Calculated properties

MgLaNiAl (Cmc21, orthorhombic), (110) surface plane, d_slab = 4.0 Å
functional: r²SCAN+rVV10
electronic density of states near the Fermi level (within about 0.2 eV): 0.834 states/eV per atom

Mo2SeTe3 (P2/m, monoclinic), two-dimensional (2D) nanosheet, thickness of 4 layers
functional: r²SCAN+rVV10
electron affinity: 4.22 eV

In2Ga4N5As (P3, trigonal), neutral In monovacancy (4-fold site), calculated in a cell of 36 atoms
functional: DFT (r2SCAN)
mean radial displacement of the defect's first coordination shell (positive outward): 0.185 angstrom
largest displacement magnitude among host-lattice atoms: 0.191 angstrom

Zr5Ti4Ir4 (I4/m, tetragonal), (101) surface plane, d_slab = 7.9 Å
functional: DFT (PBEsol)
vacuum work function: 3.69 eV

CsKPt2O4 (Amm2, orthorhombic), (010) surface plane, d_slab = 5.1 Å
functional: DFT (PBEsol)
surface energy per unit area: 0.12 J/m2

Zr4FeCu3 (P4/mmm, tetragonal)
functional: PET-OMat-S (machine-learned potential)
Hill shear modulus: 29.99 GPa
isotropic Young's modulus in the Voigt–Reuss–Hill (VRH) scheme: 82.83 GPa
second-order elastic constant C11: 144.3 GPa
second-order elastic constant C12: 97.95 GPa
second-order elastic constant C13: 103.7 GPa
second-order elastic constant C33: 144.7 GPa

Sc3Ir2NiSn3 (P31m, trigonal), neutral Sn monovacancy, pure-element reservoirs, 27-atom supercell
functional: BEEF-vdW
remark: doubtful: it includes the strain energy of another functional's geometry
defect formation energy: 2.37 eV

MgHgS2 (I-42d, tetragonal), As replacing S, site fraction 1/16
functional: DFT (PBEsol)
substitution energy E_sub: 2.35 eV

Bi2Se3 (R-3c, rhombohedral), Sn replacing Bi, site fraction 1/12
functional: DFT (r2SCAN)
remark: doubtful: the moment doesn't fit the electron count, so bands are partly filled on this k-mesh
total magnetization of the cell: 0.558 μ_B
largest atomic spin magnetic moment: 0.100 μ_B

TaNi9Zn2 (P4/mmm, tetragonal), Ga replacing Zn, site fraction 1/8
functional: DFT (PBEsol)
a-axis length: 3.571 angstrom
lattice parameter c: 10.57 angstrom
⟨d⟩ from the doped site to its 12 NNs: 2.503 angstrom
volume change per atom: 0.066 %

2H-NbTe2, two-dimensional (2D) nanosheet, 1-layer slab
functional: rVV10
energy of cleavage: 0.53 J/m2

SrRu2GeAs (I4mm, tetragonal), neutral interstitial Sr, pure-element reservoirs, 25-atom supercell
functional: rev-vdW-DF2
remark: doubtful: it includes the strain energy of another functional's geometry
defect formation energy: 5.08 eV

Y2GeSb (Cmcm, orthorhombic)
functional: SG4
remark: doubtful: it includes the strain energy of another functional's geometry
enthalpy of formation: -1.03 eV/atom

TiTaRu4Al2 (P4/mmm, tetragonal), neutral Al monovacancy (site 2 of 2), calculated in a cell of 32 atoms
functional: DFT (r2SCAN)
electronic density of states near the Fermi level (within about 0.4 eV): 0.675 states/eV per atom

Sr2CuSb (I4/mmm, tetragonal)
functional: optB88-vdW
average volume per atom: 30.1 Å3/atom

Ti2W3N5 (P-6m2, hexagonal), B replacing N (site 2 of 3), site fraction 1/20
functional: hybrid DFT (HSE06)
substitution energy E_sub: 1.51 eV

Ir5ZnAl4 (P4/mmm, tetragonal)
functional: PET-OMat-S (machine-learned potential)
enthalpy of formation: -0.83 eV/atom

ScHCl (R-3m, rhombohedral)
functional: vdW-DF-C09
average volume per atom: 14.9 Å3/atom

WPt5Zn4 (P4/mmm, tetragonal), (101) surface plane, d_slab = 11.0 Å
functional: DFT (r2SCAN)
electronic density of states near the Fermi level (within about 0.2 eV): 0.394 states/eV per atom

Pd3Ni3In14 (R3m), Co substituting for Ni, 1 in 6
functional: r²SCAN+rVV10
electronic density of states near the Fermi level (within about 0.4 eV): 0.296 states/eV per atom

HfAuAl (P-6m2, hexagonal)
functional: PET-OMat-S (machine-learned potential)
second-order elastic constant C44: 62.43 GPa
Poisson's ratio (Voigt–Reuss–Hill average): 0.281
vL (polycrystal): 4.188 km s⁻¹
transverse acoustic velocity vT in polycrystalline form: 2.310 km s⁻¹
θD from elastic constants: 291.3 K

Ga8AsSb7 (Amm2, orthorhombic), neutral interstitial Ga, pure-element reservoirs, 32-atom supercell
functional: rMS-RPBEl
remark: doubtful: it includes the strain energy of another functional's geometry
defect formation energy: 1.57 eV

RhNi4 (I4/m, tetragonal)
functional: DFT (PBEsol)
average volume per atom: 11.1 Å3/atom

YSc2Al (P4mm, tetragonal), (110) surface plane, d_slab = 9.4 Å
functional: hybrid DFT (HSE06)
calculated E_gap: 0.00 eV